First-principles data

compound, case, method, remark, segregation energy relative to a substitutional site in bulk NiAl (negative = favorable segregation) [eV]
substitutional S on the Al sublattice at the Σ9 (221)/[1-10] STGB in CsCl-type NiAl, "segregation site: most compressed Al, boundary area per solute atom = 0.74 nm²", r2SCAN meta-GGA, not checked against measurements, -0.57